First-principles data

Compound & Symmetry & System & Method & Remark & Calculated E_gap [eV] & measured \\
\hline
orthorhombic TiTaAl2 & Pmmm & - & PBE+SOC & - & 0.00 & - \\
polar orthorhombic HfO2 & Pca2_1 & +1% axial strain in the [100] direction & GLLB-SC & doubtful: the k-points may have missed a band edge, or a crossing of bands & 7.46 & unstrained HfO2 (amorphous): band gap 5.7 eV (electron energy loss spectroscopy) \\
trigonal Ru3PtRh2 & P3m1 & under biaxial strain of -1% in the (0001) plane & DFT (LDA) & - & 0.00 & - \\
PtPdSi2 & Pmc21 & +3.6% biaxial strain in the (010) plane & MS2 & - & 0.00 & - \\
monoclinic SnSiO4 & C2 & +2% axial strain in the [100] direction & HSE06@PBE & - & 4.65 & - \\
Ge3Sn & P63mc & - & HSEsol & doubtful: the step to a band edge, which was taken from another method's bands, may not hold here & 0.00 & - \\
AgIn3 & I4/mmm & - & DFT (r2SCAN) & - & 0.00 & - \\
trigonal GaAlN2 & P3m1 & - & HSEsol & - & 4.07 & - \\